Within r2SCAN, Fe3Pt2Pd (Imma, No. 74) (no spin) is found to have a cell parameter a of 3.725 Å, a lattice parameter b of 7.306 Å, a length of lattice vector c of 11.17 Å, a D_calc of 14.51 g/cm^3 and an average nearest-neighbor distance of 2.602 Å.